Computed values

With GGA-PBEsol, we obtain for Ni5SnAs2 (Immm) an E_form of -0.29 eV atom⁻¹.

Calculations on Co3Ni5Ge4 (P3m1) with revTPSS (remark: doubtful: it includes the strain energy of another functional's geometry) yield an E_form of -0.31 eV atom⁻¹.

With r2SCAN meta-GGA, we obtain for Sc₂Co₂Ge₃ (Cmcm) an E_form of -0.57 eV atom⁻¹.

Calculations on PdPt₂Sb₂ (R-3m) with WC (remark: doubtful: it includes the strain energy of another functional's geometry) yield an E_form of -0.29 eV atom⁻¹.

With MACE-MPA-0 (machine-learned potential), we obtain for Ni₃PtCu₄ (P2/m) an E_form of -0.02 eV atom⁻¹.

With SCAN, we obtain for K₄ThO₄ (C2/m) (remark: doubtful: it includes the strain energy of another functional's geometry) an E_form of -2.29 eV atom⁻¹.

Calculations on Zr2Nb2Si3 (C2/m) with HSE06 hybrid DFT yield an E_form of -0.56 eV atom⁻¹.

With GGA-PBEsol, we obtain for ordered PbS₀.₄Se₀.₄Te₀.₂ (C2/m) an E_form of -0.48 eV atom⁻¹.